r²SCAN+SOC predicts that the (0001) face of hexagonal MgAg3 intermetallic [P63/mmc] (9.5 Å slab) (remark: doubtful) has a near-Fermi-level density of states (DOS, window half-width ≈ 0.2 eV) of 0.327 states/eV per atom.
GGA-PBEsol predicts that a neutral Li-on-vanadium antisite in tetragonal lithium vanadium oxide (LiVO2) [I41/amd] (32 atoms per supercell) has a near-Fermi-level density of states (DOS, window half-width ≈ 0.4 eV) of 0.456 states/eV per atom, a degree of spin polarisation around EF of -0.29 %, a total magnetization of the cell of 1.473 Bohr magnetons and a largest on-site spin moment of 1.077 Bohr magnetons.
GGA-PBEsol predicts that Pd incorporated on the Au sublattice in monoclinic CaY2Au2CuIn3 [Cm] (substitution level 1/6) has an energy of substitution of 0.01 eV.
GGA-PBEsol predicts that triclinic Ca4PdPt3In2 intermetallic [P1] has a vL (polycrystal) of 3.763 km s⁻¹, a transverse sound velocity vt of the polycrystalline aggregate of 1.942 km s⁻¹ and a θD from the mean sound velocity of 230.5 K.